r²SCAN+rVV10//rev-vdW-DF2 predicts that the loss of one H atom from adsorbed MoO(C2H5)F3 to the Mo(110) surface, leaving MoO(C2H4)F3* and H* (remark: the same calculation in rev-vdW-DF2 missed its lab check) has a reaction barrier measured from the adsorbed reactant of 0.68 eV.

r²SCAN+rVV10//rev-vdW-DF2 gives the loss of one H atom from adsorbed CH2CCHC to the Ru(10-15) surface, leaving CHCCHC* and H* (remark: the same calculation in rev-vdW-DF2 missed its lab check) a reaction barrier measured from the adsorbed reactant of 0.85 eV.